compound	symmetry	case	functional	remark	engineering tensile strain at the peak stress [%]
hafnium	P6_3/mmc	[10-10] tensile deformation with full transverse and shear relaxation	RPBE	not checked against measurements; in r2SCAN an instability sets in before the peak	22.5